[PBEsol] amorphous SiO₂ with a surface OH density of 4.1 nm⁻², band of the rock of CH3 bonded to C (mixed with the rock of CH3 bonded to N; rock of CH2 bonded to C and N; the higher in wavenumber of 2 such; one mode per cell) at the reacting site after the step O-H* + (O)2Hf(NEtMe)2* → (O)3Hf(NEtMe)* + HNEtMe (earlier: Hf(NEtMe)4 binds at O-H and loses NEtMe as HNEtMe, then the grafted group loses NEtMe as HNEtMe to another O-H), simulation cell of 1.5 nm² (remark: not checked against measurements; one small patch, and a learned potential made the glass; the product may have lower forms; rough, from few k-points): IR intensity per cell summed over both in-plane directions = 5.5 km/mol